Q: What does PBEsol give for a substitutional Bi impurity at the Ge site (Bi_Ge) (site 1 of 2) in Pt2Ge [P31m] (1 in 18)?
A: The a-axis length is 6.839 angstrom, the cell length c is 3.436 angstrom, the average distance from the dopant site to its 9 nearest neighbors is 2.757 angstrom and the ΔV/V (per-atom volumes) is 1.698 %.